[DFT (r2SCAN)] monoclinic Ga2O3, nearest-neighbor H_i–Hf_Ga pair, defect charge 0, Ga site with coordination number 6, local symmetry Cs: H–Ga separation averaged over 2 neighbours of the defect's hydrogen atom (80-site supercell, single-k-point sampling) = 1.826 angstrom, total spin magnetic moment = 0 Bohr magnetons